[HISS] Se vacancy with one O atom added, near the a-Al₂O₃/ML-WSe₂ interface, defect depth 1.6 Å from interface 1, host monolayer WSe₂ (remark: one site in one model; one charge is only metastable; includes a wider rearrangement of the stack; the same calculation in HSE06 missed its lab check): Fermi level at the 0/-1 charge-state crossover, relative to the monolayer WSe₂ VBM = 2.06 eV
[HSE06+D3(BJ)] Se vacancy with added NH near the interface of amorphous HfO2 on monolayer WSe2, defect depth 1.6 Å from interface 1, host monolayer WSe₂ (remark: one site in one model; the passivant doesn't stay bonded at the defect; this method missed its lab check): Fermi level at the 0/-2 charge-state crossover, relative to the monolayer WSe₂ VBM = 1.71 eV
[HISS] W vacancy near the h-BN/monolayer WSe₂ interface, 3.2 Å inside the 1L-WSe₂ from interface 2, site with 6 bonds to Se (remark: one site in one model; one charge is only metastable; includes a wider rearrangement of the stack; the carrier is trapped on other atoms nearby; not converged with the cell's size; the same calculation in HSE06 missed its lab check): Fermi level at the -2/-3 charge-state crossover, relative to the monolayer WSe₂ VBM = 1.97 eV